| formula | case | method | remark | result |
|---|---|---|---|---|
| bare cobalt(0001) | HfCl4 adsorbed on a full inhibitor layer of bis(dimethylamino)dimethylsilane (bound by SiMe2(NMe2)2 → SiC6H17N2* + ½ H2; 0.7 per nm²), cell footprint 1.47 nm² | optB88-vdW//r2SCAN+rVV10 | not checked against measurements | non-dissociative adsorption energy (negative if bound) -2.10 eV |
| gaseous ZrCl3(SH) | - | PBE0-D3(BJ) | - | permanent dipole moment 0.63 D; HOMO energy level -8.28 eV; theoretical frontier orbital energy gap 5.51 eV; zero point energy 32.0 kJ/mol; standard molar entropy S°_m(298 K) 401 J/(mol K); harmonic wavenumber of the strongest infrared band 422 cm⁻¹ |